HfTi2Al5 (I4/mmm)
functional: r2SCAN meta-GGA
calculated bandgap: 0.00 eV

Sc5Ni2Al3 (#63)
functional: r2SCAN meta-GGA
calculated bandgap: 0.00 eV